| Formula | Symmetry | System | Theory | Atomic volume [Å3/atom] |
|---|---|---|---|---|
| palladium nickel silicide (PdNiSi2) | P21/m | +1.5% isotropic strain within the (001) plane | DFT (PBEsol) | 14 |
| AlPt3 | Pm-3m | - | DFT (r2SCAN) | 15 |